Simulation summary

According to DFT (r2SCAN), Au$_{6}$Pd$_{5}$Ca in Cmmm has an imaginary part of the interband dielectric function at 0.5 eV of 65, an imaginary part of the interband dielectric function at 0.75 eV of 33, an imaginary part of the interband dielectric function at 1 eV of 24, an imaginary part of the interband dielectric function at 1.25 eV of 21, an imaginary part of the interband dielectric function at 1.5 eV of 19 and an imaginary part of the interband dielectric function at 2 eV of 15.
According to DFT (r2SCAN), Be$_{2}$Ta in Fd$\bar{3}$m has an imaginary part of the interband dielectric function at 0.5 eV of 50, an imaginary part of the interband dielectric function at 0.75 eV of 52, an imaginary part of the interband dielectric function at 1 eV of 116, an imaginary part of the interband dielectric function at 1.25 eV of 26, an imaginary part of the interband dielectric function at 1.5 eV of 34 and an imaginary part of the interband dielectric function at 2 eV of 15.
At the DFT (r2SCAN) level, PtRh$_{3}$Sc$_{4}$ in R$\bar{3}$m shows an imaginary part of the interband dielectric function at 0.5 eV of 64, an imaginary part of the interband dielectric function at 0.75 eV of 25, an imaginary part of the interband dielectric function at 1 eV of 21, an imaginary part of the interband dielectric function at 1.25 eV of 15, an imaginary part of the interband dielectric function at 1.5 eV of 14 and an imaginary part of the interband dielectric function at 2 eV of 8.8.
According to DFT (r2SCAN), In$_{6}$Au$_{4}$Rb in P$\bar{6}$m2 has an imaginary part of the interband dielectric function at 0.5 eV of 119, an imaginary part of the interband dielectric function at 0.75 eV of 103, an imaginary part of the interband dielectric function at 1 eV of 71, an imaginary part of the interband dielectric function at 1.25 eV of 39, an imaginary part of the interband dielectric function at 1.5 eV of 23 and an imaginary part of the interband dielectric function at 2 eV of 17.
According to DFT (r2SCAN), NbSnSe$_{2}$ in P6$_{3}$/mmc has an imaginary part of the interband dielectric function at 3 eV of 12 and an imaginary part of the interband dielectric function at 5 eV of 11.
At the DFT (r2SCAN) level, Au$_{2}$Cu$_{8}$Ni in C2/m shows an imaginary part of the interband dielectric function at 0.5 eV of 50, an imaginary part of the interband dielectric function at 0.75 eV of 19, an imaginary part of the interband dielectric function at 1 eV of 20, an imaginary part of the interband dielectric function at 1.25 eV of 20, an imaginary part of the interband dielectric function at 1.5 eV of 15 and an imaginary part of the interband dielectric function at 2 eV of 12.
At the r2SCAN+rVV10 level, GaHg$_{2}$Cl in P2$_{1}$/m shows an imaginary part of the interband dielectric function at 0.5 eV of 7.8, an imaginary part of the interband dielectric function at 0.75 eV of 13, an imaginary part of the interband dielectric function at 1 eV of 5.3, an imaginary part of the interband dielectric function at 1.25 eV of 4.4, an imaginary part of the interband dielectric function at 1.5 eV of 8.3 and an imaginary part of the interband dielectric function at 2 eV of 12.
According to DFT (r2SCAN), Ga$_{3}$InRh$_{4}$La$_{2}$ in P$\bar{4}$m2 has an imaginary part of the interband dielectric function at 0.5 eV of 59, an imaginary part of the interband dielectric function at 0.75 eV of 54, an imaginary part of the interband dielectric function at 1 eV of 45, an imaginary part of the interband dielectric function at 1.25 eV of 31, an imaginary part of the interband dielectric function at 1.5 eV of 25 and an imaginary part of the interband dielectric function at 2 eV of 19.